First-principles data

formula; symmetry; case; functional; result; observed
SiC; R-3m; Ga substituting for Si, 12.5% Ga; PBE; "unit-cell edge length a 3.106 angstrom; unit-cell parameter c 16.22 angstrom; mean distance between the dopant and its 3 nearest neighbours 2.026 angstrom; ΔV_atom/V_atom 1.778 %"; -
LaGa₂; -; (11-20) film, about 8 Å thick; PBEsol; "unit-cell edge length a 4.368 angstrom; unit cell dimension b 7.440 angstrom; mean nearest-neighbour (NN) spacing 2.741 angstrom; thickness between the outermost atoms 6.478 angstrom"; -
A15 Mo₃Al; Pm3̄n; -; PBE; unit-cell edge length a 4.970 angstrom; a = 4.95 Å (A15)
h-BN-type MgO; -; -; PBE; "unit-cell edge length a 3.517 angstrom; unit-cell parameter c 4.230 angstrom"; -